Crystal & Symmetry & Method & Remark & Net moment [μB per atom] \\
\hline
Co$_2$Ta$_9$S$_6$ & No. 189 & r2SCAN+rVV10 & - & 0.00 \\
monoclinic lithium metatitanate & - & HSE & - & 0.00 \\
BaSm$_4$Si$_3$O$_{12}$Se & No. 173 & r²SCAN & 4f moments left out & 0.00 \\
LaFeTeO6 & P-31c & r2SCAN+U & - & 0.00 \\
Po2TeSe6 & C2/m & r2SCAN+D4 & - & 0.00 \\
Hf$_5$NbC$_6$ & No. 12 & r²SCAN & - & 0.00 \\
Co$_2$O(AsO$_4$) & No. 141 & r²SCAN & - & 0.00 \\
AlSb$_2$Se$_2$Cl$_4$ & No. 2 & r2SCAN+rVV10 & - & 0.00 \\
Ca$_3$CoScO$_6$ & No. 167 & r²SCAN & - & 0.00 \\
K$_2$Mn$_3$I$_8$ & No. 166 & r2SCAN+U+rVV10 & the magnetic order is undecided & 1.15 \\
InSbSe & No. 166 & optB86b-vdW & - & 0.00 \\
YMg32Rh31Si32 & Cm & GGA-PBEsol & - & 0.00 \\
BeGeP$_2$ & No. 122 & r2SCAN+rVV10 & - & 0.00 \\
Tb$_2$MgGe$_2$ & No. 127 & GGA-PBEsol & 4f moments left out & 0.00 \\
W$_4$B$_3$ & No. 7 & r²SCAN & - & 0.00 \\
rhodium diantimonide & No. 14 & r2SCAN+rVV10 & - & 0.00 \\
Ti$_2$ZnAl$_3$ & No. 65 & r²SCAN & - & 0.00 \\
yttrium arsenide & No. 216 & r2SCAN+rVV10 & - & 0.00 \\
Ca$_2$AlNbO$_6$ & No. 14 & r2SCAN+rVV10 & - & 0.00 \\
ThRu$_3$Si$_2$ & No. 191 & GGA-PBEsol & - & 0.00 \\
Be$_2$Si$_2$SbP$_3$ & No. 5 & r²SCAN & - & 0.00 \\
Lu3Pt4 & R-3 & r2SCAN+rVV10 & - & 0.00 \\
Ca2MnNbO6 & P-1 & r2SCAN+U & - & 0.00 \\
CeNiZn$_4$ & No. 187 & r²SCAN & - & 0.00 \\